{"compound": "Al3SbTe2", "space_group": "Immm", "method": "r2SCAN", "remark": "without LO-TO splitting", "highest zone-center phonon [cm-1]": 220}
{"compound": "SrAg2Ga", "space_group": "R-3m, #166", "system": "+1.6% strain along [1-100], no Poisson relaxation", "method": "PBEsol", "remark": "without LO-TO splitting", "highest zone-center phonon [cm-1]": 170}
{"compound": "ordered GeS0.2Se0.4Te0.4", "space_group": "R3m, #160", "method": "PET-OMAD-S (machine-learned potential)", "remark": "without LO-TO splitting", "highest zone-center phonon [cm-1]": 233}
{"compound": "Cd2HgS2Te", "space_group": "Imm2, #44", "system": "biaxial ε∥ = -1.5%, (010) plane", "method": "LDA", "remark": "without LO-TO splitting", "highest zone-center phonon [cm-1]": 293}
{"compound": "Zr2AlC MAX phase", "space_group": "P63/mmc", "method": "PET-OMat-S (machine-learned potential)", "remark": "without LO-TO splitting", "highest zone-center phonon [cm-1]": 567}
{"compound": "Na3H2At", "space_group": "I4/mmm, #139", "system": "biaxial ε∥ = -1%, (001) plane", "method": "r2SCAN", "remark": "without LO-TO splitting", "highest zone-center phonon [cm-1]": 774}
{"compound": "LiHfCu4", "space_group": "F-43m, #216", "method": "r2SCAN", "remark": "without LO-TO splitting", "highest zone-center phonon [cm-1]": 362}
{"compound": "β1-Cu3Al", "space_group": "Fm-3m, #225", "method": "PET-OMAD-S (machine-learned potential)", "remark": "without LO-TO splitting", "highest zone-center phonon [cm-1]": 290}